DFT results

1. indium zinc oxide (amorphous, 1 In per 3 Zn), O atom (neighbours Zn at 1.90 Å (which has 4 O), Zn at 2.02 Å (4 O), Zn at 2.04 Å (4 O), In at 2.07 Å (5 O); 2.38 Å from the defect) at an O vacancy (charge +2; the missing O was bonded to 2 In and 2 Zn; nearest metals Zn at 2.3 Å, Zn at 2.4 Å, In at 2.5 Å, In at 2.6 Å and Zn at 2.9 Å), 1 eV broadening, energy scale calibrated to ZnO's measured peak: r2SCAN with half a core hole (remark: such values missed their lab check; a learned potential made the glass) O K-edge absorption threshold (taken at a cross-section of 0.25 Mb) 531.68 eV, absorption-weighted mean photon energy ⟨E⟩ at the O K edge from 528 to 548 eV 538.92 eV, oxygen K-edge absorption peak energy (1st of 2 peaks) 534.1 eV, hν at the 2nd of 2 O K-edge absorption maxima 538.0 eV
2. substrate-free 1L 2H-WS2 with one Nb adatom: hybrid DFT (HSE06) (remark: the same atoms are lower as another defect; such sites, shapes and spins missed their lab check) total spin moment, charge state +2 3 μ_B, distance from Nb to the nearest S atom, charge state q = +2 2.48 Å, vertical distance of Nb above the outermost atomic plane, charge +2 1.66 Å, q_Bader(Nb), charge state +2 1.33 e, total spin moment, charge state +1 4 μ_B, distance from Nb to the nearest S atom, charge state q = +1 2.46 Å
3. RuCpEt(CO)2 adsorbed on bare θ-TaN(0001), ending in Ta, coverage 1.12 per nm², intact: r2SCAN+rVV10 (remark: partly dissociated, with a bond stretched by over 18%; the surface is metastable, as it has a lower form; at best metastable, as a reacted form is lower in r2SCAN+rVV10) net Bader charge of the adsorbate -4.61 e
4. Al(CH3CH(CH2)CH3)3 adsorbed on Al/Ni-terminated NiAl(110) precovered with 1.8 CH2CHCH2 per nm², 1.64 nm² cell: RPBE//rev-vdW-DF2 (remark: the same calculation in rev-vdW-DF2 missed its lab check on clean surfaces) energy of adsorption (negative = exothermic) 0.71 eV
5. anatase TiO2 (space group I41/amd), Al on Ti's site next to Y on Ti's site, charge -2, atom: Y with 6 O at 2.10 to 2.25 Å, part of the defect: HSE06 ΔSCF on r2SCAN geometries (remark: such values missed their lab check, which had only other elements) Y 3d core-level binding energy shift relative to substitutional Y on the Ti site in charge state -1 -0.04 eV
6. Mg segregated at the Σ5 (210)[001] symmetric tilt grain boundary in bcc W, one solute atom per 0.90 nm²: DFT (r2SCAN) (remark: this method missed its lab check) impurity segregation energy from substitutional solution in bulk tungsten, energetically most favourable site (negative if bound) -0.90 eV
7. CuAu-I ordered InGaAs2 (space group P-4m2), Ru on Ga's site, In and Ga in alternate (001) planes (the real alloy is mostly random), charge +1, atom: In with 4 As at 2.62 to 2.67 Å, 4.2 Å from the defect: PBEsol ΔSCF on r2SCAN geometries (remark: such values missed their lab check, which had only other elements; one k-point can split like atoms by about 0.3 eV) In 3d binding energy shift with respect to the pristine bulk 0.10 eV
8. monoclinic zirconia, silver-for-zirconium substitution (AgZr), net spin 1 μB at charge 0 and 0 μB at charge -1: DD-r2SCAN + one-dimensional multiphonon theory with HSE06 coupling (remark: one charge is never the lowest (negative U); the same atoms are lower as another defect; the host also self-traps holes; from an extrapolated curve; near or past the s-wave limit, so it only shows fast capture; such values missed their lab check badly, and real capture can be far faster) direct MPE hole capture cross section at 300 K (initial charge -1) 1.4e-14 cm²
9. vapor-phase conversion of RhCl(CO)2 into RhH(SH)Cl(CO)2 via H2S oxidative addition: transition-state theory with Eckart tunneling on PBE0-D3(BJ)//ωB97X-D3(BJ) (remark: the same calculation in ωB97M-V missed its lab check on rates; overstated, as the saddle lies below the reactants; may be far slower at low pressure) common logarithm of the high-pressure limiting rate coefficient in cm³ molecule⁻¹ s⁻¹ at 100 °C -9.7, common logarithm of the high-pressure limiting rate coefficient in cm³ molecule⁻¹ s⁻¹ at 200 °C -10.5, common logarithm of the high-pressure limiting rate coefficient in cm³ molecule⁻¹ s⁻¹ at 300 °C -11.0, common logarithm of the high-pressure limiting rate coefficient in cm³ molecule⁻¹ s⁻¹ at 400 °C -11.3
10. Mg3CdTe4 (space group P-43m), interstitial O, an ordered alloy: r2SCAN+rVV10 with HSE06 band edges (remark: a lower state may be missing) most positive stable charge state 1 e, lower end of the stable charge-state range -2 e
11. gaseous Pt(CO)3(PMe3), name: tricarbonyl(trimethylphosphine)platinum: ωB97X-D3(BJ) Hirshfeld charge of the platinum atom 0.08 e, Hirshfeld fragment charge of each CO ligand -0.09 e, Hirshfeld group charge on the Me3P ligand 0.19 e
12. Ge at the Σ5 symmetric tilt grain boundary on the (310) plane with [001] tilt axis in fcc Rh, one solute atom per 0.91 nm²: DFT (r2SCAN) (remark: not checked against measurements) energy change on moving the solute from a substitutional site in bulk Rh to its most stable site on either fracture surface -1.60 eV
13. stibnite (antimony trisulfide), interstitial platinum atom (Pt_i): r2SCAN+rVV10 with HSE06 band edges (remark: a further charge may be stable; a lower state may be missing) most positive stable charge state 4 e, lower end of the stable charge-state range -2 e
14. gallium nitride, aluminum-vacancy pair (AlGa–VGa), net spin 1 μB at charge -2 and 0 μB at charge -3: HISS (remark: from an extrapolated curve; such barriers missed their lab check, and real ones can be far lower) classical h⁺ capture barrier (CCD curve crossing, q_initial = -3) 1.92 eV
15. diniobium nitride (space group No. 162), indium-for-niobium substitution (InNb): DFT (r2SCAN) In Bader charge 0.27 e, μ(In) 0 μ_B, relaxation volume ΔV_rel 4.1 Å3, shortest indium-nitrogen distance 2.34 Å, shortest indium-niobium distance 2.94 Å
16. SiO2(101) (α-cristobalite, 4.9 single silanols/nm²), band of the umbrella of CH3 bonded to Hf (one mode per cell) at the reacting site after the step O-H* + HfCp2Me2 → O-Hf(C5H5)2Me* + CH4, 1.6 nm² cell: DFT (PBEsol) (remark: not checked against measurements; the product may have lower forms) IR band intensity per simulation cell (electric field along the surface normal) 0.9 km/mol
17. GaF3 in its bulk form (space group R-3c), etch reaction GaF3(s) + 2 Hacnac(g) → GaF(acnac)2(g) + 2 HF(g) (acnac = 4-iminopent-2-en-2-olate): RPBE//r2SCAN+rVV10 (remark: only r2SCAN+rVV10 has a lab check's verdict) ΔE_rxn per atom removed (overall reaction) 0.63 eV
18. ScAl (space group No. 221), freestanding NW (wire axis ∥ [111], D = 0.58 nm), 8 atoms per repeat, as Al4Sc4: RPBE on rescaled r2SCAN geometries (remark: partly reconstructed from the ideal cut) highest atom-resolved magnetic moment 0.56 μ_B, algebraically smallest magnetic moment on any atom (largest moment defined as positive) 0.00 μ_B, summed site magnetic moments Σm_i per 8-atom cell 1.78 μ_B
19. NH2 adsorbed on Ir(111) precovered with 1.9 (Cp) per nm², 1.61 nm² cell: RPBE//rev-vdW-DF2 (remark: the same calculation in rev-vdW-DF2 missed its lab check on clean surfaces; the layer rearranges into a lower form than its reference) formation energy ΔE_f with respect to gaseous NH3 and H2 0.40 eV
20. zinc-blende SiGe (space group F-43m), Mn on Si's site, an ordered alloy, charge -1, spin 2, about Cs symmetry, nucleus: Ge with 3 Si at 2.36 to 2.40 Å and 1 Mn at 2.47 Å, 2.47 Å from the atom with the most spin, mean of 2 alike: PBEsol on HSE06 geometries (remark: may be spin-contaminated) net spin within the atom's Voronoi cell 0.008 electrons
21. amorphous In-Ga-Zn oxide (In:Ga:Zn = 1:3:2), Ga atom (bonded to 5 O; to 4 O without the defect; 3.80 Å from the defect) at an O vacancy with one H 3.6 Å away (charge -1; as H on metal; the missing O was bonded to 1 Ga and 3 Zn; the metals nearest to the vacant site are Zn at 1.2 Å, Ga at 1.6 Å, Zn at 2.4 Å, Ga at 3.0 Å and Ga at 3.5 Å): DFT (r2SCAN) (remark: such values missed their lab check; a learned potential made the glass; metals trap two of the electrons, and in HSE06 such forms are almost never as stable as charge +1) ⁷¹Ga C_Q -22.7 MHz, asymmetry parameter of the nuclear quadrupole interaction 0.50
22. amorphous HfO2 on an amorphous InGaZn4O7 substrate, O atom (bonded to 1 Ga at 1.80 Å and 2 Zn at 1.91 to 2.00 Å; 0.8 Å from the defect's centre; 2.6 Å into the amorphous InGaZn4O7 from the interface) at an O vacancy (charge +2; 2.0 Å into the amorphous InGaZn4O7 from the interface) in a stack: HSE06 ΔSCF (remark: atoms' shifts narrowly missed their lab check; one small model of the interface; includes a wider rearrangement of the stack; atoms move off their sites) E_B(O 1s, with defect) − E_B(O 1s, same atom without defect) 0.35 eV
23. AlH(CH3)2I* → Al(CH3)2I* + H* step on the (001) face of Al/Cu-terminated η2-CuAl, indexed with b < c < a: RPBE//rev-vdW-DF2 (remark: the barrier may be too low, as DFT didn't follow the whole path) energy barrier for the surface reaction from the adsorbed initial state 0.96 eV
24. β-Si3N4(0001) carrying 6.0 F nm⁻² and 6.0 NH nm⁻², O atom (bonded to C and Hf; accepting an H bond from N; one of 4 alike) of intact adsorbed Hf(OMe)4, coverage 0.67 per nm²: r2SCAN on r2SCAN+rVV10 geometries (remark: at best metastable, as a reacted form is lower) O Bader charge (ground state) -1.22 e, final-state Bader charge of O, including the core-hole charge -0.70 e, adsorbate Bader electron gain in the core-hole state (overstates charge transfer) 0.07, range (max − min) of O 1s shifts over like atoms in the initial-state approximation 0.40 eV
25. aqueous conversion of [Ce(C5H7O2)(H2O)6]³⁺ (square antiprismatic, singlet, ligand bound by 2 carbonyl O) to [Ce(C5H7O2)(H2O)8]³⁺ (bicapped square antiprismatic, singlet, ligand bound by 2 carbonyl O), balanced by liquid water; ligand, in any protonation state: acetylacetonate: PBE0-D3(BJ)/SMD//B3LYP-D4 with no outer waters (remark: not checked against measurements) ΔG°(25 °C) 41.8 kJ mol⁻¹
26. loss of one Br atom from adsorbed MoBr4 to the Mo(110) surface, leaving MoBr3* and Br*, at a hydrogen precoverage of 10.7 atoms per nm², 1.12 nm² cell: RPBE//rev-vdW-DF2 (remark: the clean surface's value is doubtful) TS energy shift, covered minus clean surface, gas-referenced 1.91 eV
27. the gas-phase dissociative electron attachment e⁻ + BH2(NiPr2) → BH2⁻ + NiPr2: B2GP-PLYP-D3(BJ)//ωB97X-D3(BJ) (remark: not checked against measurements; a ground state's spin is unsure) thermodynamic threshold energy at 0 K 5.37 eV
28. magnesium oxide, titanium-vacancy pair (TiMg–VMg), charge +2, spin 1, about C2v symmetry, nucleus: O with 5 Mg at 2.13 to 2.24 Å, with the most spin, mean of 2 alike: hybrid DFT (HSE06) (remark: HSE06, which gave the structure, may spread the hole too far) smallest-magnitude principal value of the ¹⁷O hyperfine tensor 32.6 MHz, intermediate-magnitude principal value of the ¹⁷O hyperfine tensor 34.0 MHz, oxygen-17 hyperfine interaction tensor eigenvalue farthest from zero -135 MHz, core spin-polarisation contribution to A_iso(¹⁷O) 47.5 MHz
29. zinc-blende ZnS, silver-for-zinc substitution (AgZn), charge -1, atom: Zn with 4 S at 2.28 to 2.35 Å, 3.8 Å from the defect: DFT (r2SCAN) net Bader charge on Zn in the ground state 0.94 e, defect-induced change in the Bader charge on zinc 0.00 e
30. CH3 adsorbed at 2.5 acac nm⁻² precoverage on the Al-terminated RuAl(100) surface, 1.61 nm² cell, acac: acetylacetonate: optB88-vdW//rev-vdW-DF2 (remark: the same calculation in rev-vdW-DF2 missed its lab check on clean surfaces) energy of adsorption (negative = exothermic) -2.37 eV
31. Hf2Si2O5N2 (amorphous), one Ar atom, at one cell's bottleneck, centred 1.04 Å from the nearest atom of the undisturbed glass, closest contact Ar to O 2.51 Å, at the transition state: r2SCAN+rVV10 (remark: a learned potential made the glass; bonds of the glass change; what the saddle joins is unconfirmed; the top is approximate, as no saddle converged) net Bader charge of the argon atom -0.01 e, largest shift in position of a host atom 1.63 Å, ΔE_strain of the amorphous host 3.17 eV
32. cadmium telluride, fluorine-for-tellurium substitution (FTe), charge +1, C2v symmetry: DFT (r2SCAN) mean F–Cd distance over 2 neighbors of the defect F atom in a 64-site cell with one k-point 2.212 Å, net μ_spin 0 μ_B